Compound	System	Functional	Remark	Energy of the reaction-path starting point relative to the neutral dangling bond and H₂O at infinite separation [eV]	Energy of the reaction-path end point relative to the neutral dangling bond and H₂O at infinite separation [eV]
Si dangling bond backed by two C and one N near the nitrided SiO₂/4H-SiC(112̄0) interface	0.6 Å into the 4H-SiC from interface 1, total charge 0, reaction: Si• + H2O → Si-OH + H	LC-ωPBE	one path at one site in one model; an end point may not be fully relaxed; not checked against measurements	0.26	0.23